Calculated properties

At the DFT (PBEsol) level, tetragonal PdCr2Te4 [No. 141] shows a density of states within about 0.4 eV of the Fermi level of 0.532 states/eV per atom, a spin polarisation near the Fermi level of 19.78 % and a largest spin moment on one atom of 2.859 μB. At the r2SCAN meta-GGA level, the (100) surface of Zn2SiO4 [I-42m] (11.8 Å film) shows an electron affinity of 5.14 eV. At the PET-OMat-S (machine-learned potential) level, V_N[0] (site 2 of 2) in rhombohedral Ti8CN4 [No. 166] (pure-element reservoirs, 26-atom supercell) shows a formation energy of 4.30 eV. At the r2SCAN meta-GGA level, Pd substituting for Zn in LiNbO3-type ZnSnO3 [R3c] (1 in 8) shows a lattice constant a of 5.291 Å, a lattice constant c of 14.06 Å, a mean distance from the doped site to its 3 nearest neighbours of 2.177 Å and a change in volume per atom of 1.096 %. According to HSE06 hybrid DFT, a (100)-oriented surface of monoclinic Ag8Sn3 [No. 12] (13.6 Å thick) has a theoretical band gap of 0.00 eV. At the DFT (PBEsol) level, the (110) surface of Pt2Ni3Al5 [P4/mmm] (6.3 Å film) shows a density of states within about 0.2 eV of the Fermi level of 0.463 states/eV per atom. At the HISS level, a (001)-oriented surface of orthorhombic gadolinium sesquitelluride (Gd2Te3) [No. 62] (11.6 Å thick) shows a theoretical band gap of 0.81 eV. According to HSE06 hybrid DFT, tetragonal MgPd2Zn [No. 123] has a bulk modulus of 121 GPa. At the r2SCAN+D3(BJ)+SOC level, a free-standing 2D crystal of monoclinic Bi3InSb2Te9 [No. 8] (layer number N = 1) (remark: doubtful) shows an electron affinity of 4.77 eV. According to r2SCAN meta-GGA, F_i[0] in orthorhombic MgScAlO4 [No. 74] (28-site supercell) has a net spin moment of the cell of 1 μB and a largest spin moment on one atom of 0.442 μB. At the WC level, orthorhombic TiAuIn [No. 63] (remark: doubtful: the average over energy may be far from the value at the Fermi level itself, and can even change the other way) shows a density of states within about 0.4 eV of the Fermi level of 0.955 states/eV per atom. At the DFT (PBEsol) level, a (10-10) film of Ti3Ni3GeSi2 (about 10 Å thick (on the ordered crystal's own axes), with V for the outermost Si) shows a mean distance to the nearest neighbour of 2.404 Å, a height between the outermost atoms of 9.471 Å and a distance from a replaced site to the nearest atom of the rest of the film of 2.386 Å. According to DFT (PBEsol), a (100)-oriented surface of monoclinic Y2Rh2Zn [No. 15] (9.5 Å thick) has a density of states within about 0.2 eV of the Fermi level of 0.644 states/eV per atom. According to DFT (PBEsol), V_Al[0] (5-fold site) in tetragonal Ba2Au2Al6Si3 [No. 107] (pure-element reservoirs, 26-atom supercell) has a formation energy of 1.06 eV. According to WC, a (001)-oriented surface of monoclinic Mo2PtPd6 [No. 12] (11.6 Å thick) has a density of states within about 0.2 eV of the Fermi level of 1.157 states/eV per atom. According to DFT-LDA, a (100)-oriented surface of orthorhombic BeHgS2 [No. 31] (3.7 Å thick) has a theoretical smallest direct gap of 2.577 eV. At the r2SCAN meta-GGA level, monoclinic Sn2PbCd2S5 [No. 12] shows an electron effective mass of 0.28 m_e. According to HSE06 hybrid DFT, the (101) surface of NaTlO2 [I41/amd] (8.5 Å film) has an ionization potential of 5.44 eV. At the SCAN+rVV10 level, hexagonal titanium monosulphide (TiS) [No. 187] shows a density of states within about 0.4 eV of the Fermi level of 0.266 states/eV per atom. According to r2SCANh, S_O in scrutinyite (plumbic oxide) (1 in every 16 substituted) has a theoretical widest gap near the Fermi level of 0.307 eV and a theoretical gap between filled and empty levels of 0.307 eV. Experimentally, undoped PbO2 (β, P42/mnm) has an optical gap of 1.7 eV. At the r2SCAN meta-GGA level, TiRhPtPd [P-1] shows an elastic Debye temperature of 404.4 K. According to r2SCAN meta-GGA, H_i[0] in rhombohedral Ti5C3P2 [No. 166] (40-site supercell) has a density of states within about 0.4 eV of the Fermi level of 0.357 states/eV per atom. According to HSE06 hybrid DFT, Si_Al (site 3 of 3) in monoclinic Sc6InAl5 [No. 12] (1 in every 10 substituted) (remark: doubtful: it includes the strain energy of another functional's geometry) has a substitution energy of 0.20 eV. At the WC level, a (001)-oriented surface of monoclinic Hf2TiN2 [No. 12] (22.5 Å thick) (remark: doubtful: it includes the strain energy of another functional's geometry) shows a surface energy of 2.63 J/m2.